Computed values

formula & space group & system & theory & remark & result & experiment \\
\hline
C4 Ru1 Sr3 & C2/m & (010) surface plane, 9.4 Å film & r²SCAN & - & density of states within about 0.2 eV of the Fermi level 0.657 states/eV per atom & - \\
CaAg2ZnF8 & C2/m & neutral Cu interstitial, 24-atom cell & HSE & - & density of states within about 0.4 eV of the Fermi level 0.111 states/eV per atom; spin polarisation near the Fermi level -78.23 %; net spin moment of the cell 3 μB; largest spin moment on one atom 0.824 μB & - \\
Br1 I2 La1 & P2₁/m & (001) surface plane, 15.0 Å film & HSEsol+SOC & doubtful: it includes the strain energy of another functional's geometry & surface energy 0.1 J/m2 & - \\
Au2 Cu2 Pd1 Zn2 & C2/m & (001) surface plane, 18.8 Å film & r²SCAN+SOC & - & work function 4.6 eV & - \\
As1 Hf1 Sc1 & Pmm2 & - & LDA & - & density of states within about 0.4 eV of the Fermi level 0.696 states/eV per atom & - \\
O2 Sb1 Sc2 & I4/mmm & substitutional molybdenum impurity at the antimony site, 1 in 5 & LDA & doubtful: it includes the strain energy of another functional's geometry & substitution energy 3.7 eV & - \\
In1 Se3 Y1 & P3m1 & two-dimensional (2D) nanosheet, 3 layers & rVV10 & - & cleavage energy 0.6 J/m2 & - \\
ordered Hf₀.₅Ti₁.₅Pd₂InSb & C2 & - & HSE & - & hole mass (harmonic mean over directions) 0.777 m_e & - \\
lead iodide & P3m1 & two-dimensional (2D) nanosheet, 3 layers & MGGAC & - & ionization energy 6.7 eV & - \\
Ge1 La2 Pd2 & - & (100)-oriented slab, about 11 Å thick (on the ordered crystal's own axes), with Y for the outermost La & SOGGA & - & work function 3.3 eV & - \\
Sc2NiAg & P4/mmm & - & PET-OMat-S (machine-learned potential) & - & lowest optical phonon at the zone centre (negative if imaginary) 97.89 cm⁻¹ & - \\
Be1 C1 Mg1 & F-43m & - & AFQMC & - & bulk modulus 133 GPa & - \\
Au2 Np1 Si2 & I4/mmm & - & HSE & - & density of states within about 0.4 eV of the Fermi level 0.203 states/eV per atom; spin polarisation near the Fermi level 3.17 %; largest spin moment on one atom 3.792 μB & - \\
Au4 Lu1 & I4/m & (110) surface plane, 14.1 Å film & BEEF-vdW & - & computed band gap 0.0 eV & - \\
As1 Fe1 Ni1 & P31m & neutral iron vacancy, 27-atom cell, from the pure elements & BEEF-vdW & not the ground state; doubtful: it includes the strain energy of another functional's geometry & defect formation energy -0.2 eV & - \\
B2 Co9 Ge4 & I-42m & neutral boron interstitial, 30-atom cell & r²SCAN & - & density of states within about 0.4 eV of the Fermi level 0.426 states/eV per atom; spin polarisation near the Fermi level -20.50 %; net spin moment of the cell 14.27 μB; largest spin moment on one atom 1.076 μB & - \\
Ag2 Se3 Sn1 & Fdd2 & neutral silver vacancy (site 2 of 3), 24-atom cell & HSE & - & computed widest gap near the Fermi level 0.523 eV; computed gap between filled and empty levels 0.000 eV & undoped Ag2 Se3 Sn1 (phase not stated): band gap = 0.81 eV (293 K, photoelectric measurements) \\
Cl5 Rb1 Sn2 & I4/mcm & substitutional gallium impurity at the tin site, 12.5% Ga & LDA+SOC & - & net spin moment of the cell 1.004 μB; largest spin moment on one atom 0.359 μB; largest orbital moment on one atom, in size 0.001 μB & - \\
B1 Co2 Ge1 Y1 & I4mm & (100) surface plane, 5.6 Å film & vdW-DF3-opt1 & doubtful: it includes the strain energy of another functional's geometry & surface energy 2.3 J/m2 & - \\
FeNiAu2 & P4mm & Pd substituting for Ni, 1 in 8 & r²SCAN & doubtful: it relaxed to a cell whose proportions differ from the given one's by over 8% & substitution energy -0.1 eV & - \\
B4 Rh3 Sc1 & P6₃/m & - & r²SCAN & - & density of states within about 0.4 eV of the Fermi level 0.172 states/eV per atom & - \\
MnSn4Te5 & I4 & (110) surface, 6.9 Å film & GGA-PBEsol & not the ground state & computed band gap 0.5 eV & - \\
Fe2Si & P-3m1 & Sb substituting for Si, 1 in 12 & HSE & doubtful: it includes the strain energy of another functional's geometry & substitution energy 1.5 eV & - \\
Ge1 Sc1 Zn1 & P6₃/mmc & substitutional arsenic impurity at the germanium site, 1 in 12 & GGA-PBEsol & - & density of states within about 0.4 eV of the Fermi level 0.274 states/eV per atom & - \\
Cl2 Hg1 O2 Pb2 & C2/m & (110) surface plane, 7.3 Å film & GGA-PBEsol & - & electron affinity 3.9 eV & - \\
S4 V5 & I4/m & substitutional iodine impurity at the sulfur site, 1 in 12 & r²SCAN & - & lattice constant a 9.006 Å; lattice constant c 3.207 Å; mean distance from the doped site to its 6 nearest neighbours 2.674 Å; change in volume per atom 2.953 % & - \\
Mn1 Pb2 Zr6 & P-62m & - & LDA & - & energy of formation -0.2 eV/atom & - \\
Co4 Fe4 Mn2 Pd1 Pt1 & C2/m & - & PBEsol+DMFT & - & largest lasting moment of a d shell in the paramagnet 3.719 μB; largest instantaneous moment of a d shell 3.842 μB & - \\
Sb1 Se2 Tl1 & P1 & substitutional arsenic impurity at the selenium site (site 2 of 4), 1 in 24 & HSE & - & computed widest gap near the Fermi level 0.474 eV; computed gap between filled and empty levels 0.452 eV; net spin moment of the cell 1 μB; largest spin moment on one atom 0.423 μB & undoped Sb1 Se2 Tl1 (monoclinic, P21): band gap = 0.82 eV (single crystal) \\
CoCuC8N12 & Cmmm & - & PBEsol+SOC & not the ground state; doubtful: it includes the strain energy of another functional's geometry & energy of mixing from CuC4N6 and CoC4N6 in the P42/mnm structure -20.08 meV/atom & - \\
Au2ZnGa2 & P63/mmc & Cd substituting for Au, 1 in 12 & r²SCAN+SOC & - & density of states within about 0.4 eV of the Fermi level 0.328 states/eV per atom & - \\
CaAuAs & P63mc & (11-20) surface, 8.8 Å film & HSE & - & computed band gap 1.1 eV & - \\